[DFT-r2SCAN] InGaZnO4 (amorphous, low density, 5.53 g/cm³), O atom (bonded to 1 In, 1 Ga and 2 Zn; 3.01 Å from the defect) at an O vacancy (charge 0; the missing O was bonded to 2 In, 1 Ga and 1 Zn; nearest metals Ga at 1.4 Å, Zn at 1.6 Å, In at 2.5 Å, In at 2.9 Å and Ga at 3.1 Å) (remark: not checked against measurements; a learned potential made the glass; with the core hole its sign may differ): O 1s binding energy shift without final-state effects, relative to the O average in the defect-free film = 0.44 eV, O 1s binding energy shift without final-state effects, relative to the same atom in the absence of the defect = -0.10 eV